## OH-covered monoclinic HfO₂(-111) (2.3 terminal OH nm⁻², 2.3 bridging OH nm⁻²), band of the C-C stretch of CH2 bonded to C and Si (mixed with the rock of CH3 bonded to C; wag of CH2 bonded to C and Si; the higher in wavenumber of 2 such; one mode per cell) at the reacting site after the step O-H* + Si(nPr)Cl3 → O-Si(nPr)Cl2* + HCl, 1.3 nm² cell
r2SCAN+rVV10 results
remark: such values missed their lab check in r2SCAN+rVV10; the product may have lower forms
harm. freq.: 1080 1/cm

## cubic Y₂O₃, Ca-Al pair (Ca_Y–Al_Y), charge -1, C1 symmetry, atom: the defect's Al, with 4 O as neighbours
HSE06 at r2SCAN's lattice results
Einstein frequency along the stiffest axis (all other atoms fixed): 441 1/cm

## the gas-phase dissociation ZrCl3(hfac) → ZrCl2(hfac) + Cl, hfac: hexafluoroacetylacetonato
PBE0-D3(BJ)//ωB97X-D3(BJ) results
remark: not checked against measurements
bond dissociation energy D_0: 3.55 eV

## NiSi2 (Fm-3m), dissolved Ga, rich limits set by the pure elements or spontaneous vacancies, ignoring other compounds
RPBE on r2SCAN geometries results
remark: the same calculation in r2SCAN missed its lab check; this route is in doubt
equilibrium activation energy for diffusion by the Si vacancy mechanism, relative to its most stable site (Ni-rich limit): 1.39 eV
equilibrium Ea for Si-vacancy-assisted diffusion from the ground-state site, Si-rich: 1.86 eV